Simulation summary

ZrTaW4 (F-43m) by DFT-r2SCAN → energy of formation 0.0 eV per atom
ScHf5P6 (C2/m) by DFT-r2SCAN → energy of formation -1.4 eV per atom
Cl<sub>8</sub>Cs<sub>3</sub>MnRb<sub>3</sub> (R-3m, no. 166) by r2SCAN+U+rVV10 → energy of formation -2.1 eV per atom
AgNi<sub>6</sub>S<sub>8</sub> (R-3, no. 148) by DFT-r2SCAN → energy of formation -0.4 eV per atom
AlMgY (P-62m, no. 189) by DFT-r2SCAN → energy of formation -0.4 eV per atom
Al<sub>2</sub>LaMgPt<sub>4</sub> (R-3m, no. 166) by DFT-r2SCAN → energy of formation -1.1 eV per atom
TlCu2SnF8 (P-1) by DFT-r2SCAN → energy of formation -2.1 eV per atom
Tl2BiPuS4 (P2/m) by r2SCAN+rVV10 → energy of formation -1.0 eV per atom
EuGe<sub>2</sub>La<sub>2</sub>S<sub>8</sub> (Cc, no. 9) by r2SCAN+rVV10 → energy of formation -1.6 eV per atom
Ti2RhCu3 (Fddd) by DFT-r2SCAN → energy of formation -0.3 eV per atom
La<sub>3</sub>Mg<sub>2</sub>Zn<sub>7</sub> (R-3m, no. 166) by DFT-r2SCAN → energy of formation -0.3 eV per atom
Au<sub>2</sub>PSr<sub>8</sub> (P-1, no. 2) by DFT-r2SCAN → energy of formation -0.5 eV per atom